Task: estimate the DFT-r2SCAN result for H4MnO2BrCl (Cm) (remark: not the ground state).
Answer: mean distance from Cl to its 2 nearest neighbours 2.308 Å and mean distance from Br to its 2 nearest neighbours 2.295 Å

Task: estimate the DFT-PBEsol result for monoclinic Cs2Mg2Cl3I3 (#6).
Answer: mean distance from Cl to its 2 nearest neighbours 2.464 Å

Task: estimate the DFT-PBEsol result for monoclinic Li4H8O4Br3Cl (#6).
Answer: mean distance from Cl to its 2 nearest neighbours 2.193 Å and mean distance from Br to its 2 nearest neighbours 2.264 Å

Q: What does r2SCAN+D3(BJ) give for BeBrCl (Ima2)?
A: The mean distance from Cl to its 2 nearest neighbours is 2.025 Å.

Task: estimate the PBE+D3(BJ) result for monoclinic Be2BrCl3 (#8).
Answer: mean distance from Cl to its 2 nearest neighbours 2.026 Å and mean distance from Br to its 2 nearest neighbours 2.190 Å

Task: estimate the DFT-r2SCAN result for H4MnO2Cl2 (C2/m) (remark: not the ground state).
Answer: mean distance from Cl to its 2 nearest neighbours 2.212 Å

Q: What does DFT-r2SCAN give for monoclinic Cs3Mg3Br7Cl2 (#12)?
A: The mean distance from Cl to its 2 nearest neighbours is 2.478 Å and the mean distance from Br to its 2 nearest neighbours is 2.679 Å.

Q: What does DFT-PBEsol give for orthorhombic Cs2SnGeBr4Cl2 (#47)?
A: The mean distance from Cl to its 2 nearest neighbours is 2.752 Å.

Q: What does rev-vdW-DF2 give for monoclinic ZrHfBr4Cl2 (#12)?
A: The mean distance from Cl to its 2 nearest neighbours is 2.533 Å and the mean distance from Br to its 2 nearest neighbours is 2.686 Å.

Task: estimate the DFT-PBE result for Cd2P3Cl (C2/c).
Answer: mean distance from Cl to its 2 nearest neighbours 2.725 Å

Q: What does DFT-PBEsol give for orthorhombic Cs2SnGeBrCl5 (#47)?
A: The mean distance from Cl to its 2 nearest neighbours is 2.697 Å.